La3Si3F2 in Amm2 by r2SCAN+rVV10 → mass density 5.40 g/cm3, cohesive energy 5.65 eV atom⁻¹, N(E<sub>F</sub>) 0.242 per eV per atom